HSE06+D3 run on BaHI (P4/nmm) finished: magnetic moment = 0.00 μB per atom
the Wannier-Mott model (on r2SCAN's masses and permittivity) run on Sr₂NiTiO₆ (Fm3̄m, no. 225) finished: binding energy of the exciton by the Wannier-Mott model = 0.034 eV, radius of the exciton by the Wannier-Mott model = 21.2 Å
r2SCAN+rVV10 run on HgAlS₂ (C2, no. 5) finished: density = 5.14 g/cm³, cohesive energy = 3.48 eV/atom
HSE06+D3 run on Bi₃Te₄I (R3m, no. 160) finished: volume = 33.7 Å³ per atom
r2SCAN+rVV10 run on Na₂SiTe₄ (P1̄, no. 2) finished: formation energy = -0.52 eV per atom
DFT (r2SCAN) run on V₂C (Pnnm, no. 58) finished: density = 5.86 g/cm³, energy above competing phases = -60 meV/atom, cohesive energy = 6.22 eV/atom, states at Fermi level = 0.38 per eV per atom; vs experiment: V2C (phase not stated): density = 5.75 g/cm³ (specific gravity)
hybrid DFT (HSE06) run on Rb₂NaSc(BO₃)₂ (P3̄m1, no. 164) finished: volume = 12.9 Å³ per atom
DFT (r2SCAN) run on SrZnSnSe4 (I222) finished: volume = 28.3 Å³ per atom
r2SCAN+D4 run on GeI₂ (P6₃/mmc, no. 194) finished: holes' least distance to the next band, among the states near their edge = 0.00 eV, hole mass in the lightest direction = 0.88 mₑ, hole mass in the heaviest direction = 1.90 mₑ, holes' distance to the next band at their edge = 0.36 eV, mean electron mass within the layers = 0.57 mₑ
a calculation of effective masses (r2SCAN on HSE06's structure, without spin-orbit coupling) run on Mg₆SbPN₂ (P4/mmm, no. 123) finished: mean hole mass = 0.41 mₑ, density-of-states mass of the electrons = 0.60 mₑ, electron mass in the lightest direction = 0.26 mₑ, electron mass in the heaviest direction = 0.31 mₑ, electrons' distance to the next band at their edge = 1.23 eV, density-of-states mass of the holes = 1.35 mₑ
DFT (r2SCAN) run on CsGaO₂ (Cmmm, no. 65) finished: electronic permittivity = 2.83, lowest optical vibration at Γ = -64 cm⁻¹, highest vibration at Γ, with the longitudinal shift = 872 cm⁻¹
r2SCAN, from the optical spectrum run on KNb₃O₇ (I4̄m2, no. 119) finished: plasma energy of the free electrons = 3.69 eV